| compound | symmetry | theory | result |
|---|---|---|---|
| Rb₂Sn(PO₄)₂ | No. 147 | HSE06 | calculated minimum direct band gap 5.85 eV; calculated fundamental gap including spin–orbit effects 5.84 eV; calculated direct gap Eg,dir with spin-orbit coupling included 5.84 eV |
| Mg₂Ir₅B₂P | No. 127 | r2SCAN | Drude plasma frequency 4.17 eV; square root of the mean-square Fermi velocity 5.42 ×10⁵ m/s; figure of merit ρ0λ 17.0 ×10⁻¹⁶ Ω m²; min. plasma freq. 3.30 eV; maximum plasma energy ħω_p 5.52 eV; figure of merit ρλ along the optimal transport axis 10.1 ×10⁻¹⁶ Ω m² |